Computed values

Calculations on Y3IrGa3Si2 [P-62m] with DFT (r2SCAN) yield a worst-axis resistivity scaling figure of merit ρ0 × λ of 39.1 ×10⁻¹⁶ Ω m².
With r2SCAN+rVV10, we obtain for SrPt3Bi3 [P63/m] a worst-axis resistivity scaling figure of merit ρ0 × λ of 35.3 ×10⁻¹⁶ Ω m².